[OFR2] BiIO4 [No. 29], Se incorporated on the O sublattice (site 2 of 4), 1 in 16 (remark: doubtful: it includes the strain energy of another functional's geometry): substitutional energy = 2.68 eV
[HISS] stannite Cu2HgGeS4 [I-42m]: calculated largest spacing between adjacent energy levels near the Fermi level = 1.548 eV, calculated energy separation between the highest filled and lowest empty states = 1.548 eV; vs experimental value: Cu2HgGeS4 (high-temperature orthorhombic, Pmn21): band gap = 1.6 eV